Simulation summary

At the r2SCAN level, a (101)-oriented Co7Fe3 surface [C2/m, No. 12] shows a surface energy of 2.53 J/m2.

At the r2SCAN level, Au2La6N [P21/c, No. 14] shows a volume of 29.8 Å³/atom.